First-principles data

Interstitial Mo in B4C [Cm] was studied in DFT (r2SCAN), where its Bader charge of the Mo atom (defect charge +2) equals 1.09 e, its Bader charge of the Mo atom (defect charge +1) equals 1.02 e, its Bader charge of the Mo atom (defect charge 0) equals 0.86 e, its Bader charge of the Mo atom (defect charge -1) equals 0.87 e and its Bader charge of the Mo atom (defect charge -2) equals 0.82 e.
Within DFT (r2SCAN), a Mo atom occupying an Al lattice site (Mo_Al) in alpha-aluminium trifluoride is found to have a Bader charge of the Mo atom (defect charge +3) of 3.29 e, a Bader charge of the Mo atom (defect charge +2) of 3.00 e, a Bader charge of the Mo atom (defect charge +1) of 2.64 e, a Bader charge of the Mo atom (defect charge 0) of 2.18 e and a Bader charge of the Mo atom (defect charge -1) of 1.56 e.
Interstitial Mo in In4AsP3 [P-43m] (an ordered alloy) was studied in r2SCAN+rVV10, where its Bader charge of the Mo atom (defect charge +4) equals 0.93 e, its Bader charge of the Mo atom (defect charge +3) equals 0.99 e, its Bader charge of the Mo atom (defect charge +2) equals 0.77 e, its Bader charge of the Mo atom (defect charge +1) equals 0.57 e and its Bader charge of the Mo atom (defect charge 0) equals 0.47 e.
The Mo interstitial (Mo_i) in Al7InN8 [No. 8] (ordered alloy) was studied in DFT (r2SCAN) (remark: this charge state isn't settled), where its Bader charge of the Mo atom (defect charge +4) equals 1.52 e.
Within DFT (r2SCAN), interstitial Mo in zinc-blende ZnSe [F-43m] is found to have a Bader charge of the Mo atom (defect charge +3) of 1.15 e, a Bader charge of the Mo atom (defect charge +2) of 0.91 e, a Bader charge of the Mo atom (defect charge +1) of 0.67 e and a Bader charge of the Mo atom (defect charge 0) of 0.45 e.
A Mo atom occupying a Ge lattice site (Mo_Ge) in GeSi3 [No. 115] (ordered alloy) was studied in DFT (r2SCAN) (remark: may be far off, from a poor partition), where its Bader charge of the Mo atom (defect charge 0) equals 0.29 e and its Bader charge of the Mo atom (defect charge -1) equals 0.18 e.
The added Mo atom (originally bonded to 4 Mo) carrying 1 HCOO on Mo(110) with an adatom (1.75 nm² cell) was studied in r2SCAN+rVV10, where its Bader charge of the Mo atom equals 0.43 e, its total Bader charge of the ligands equals -1.25 e, its outward displacement of the Mo atom equals 0.05 Å, its length of the Mo atom's shortest bond to the surface equals 2.37 Å and its number of the Mo atom's remaining bonds to the surface equals 4.
Within DFT (r2SCAN), Mo on Te's site in α-TeO2 [P41212] is found to have a Bader charge of the Mo atom (defect charge +2) of 2.77 e, a Bader charge of the Mo atom (defect charge 0) of 2.76 e, a Bader charge of the Mo atom (defect charge -1) of 2.55 e and a Bader charge of the Mo atom (defect charge -2) of 2.33 e.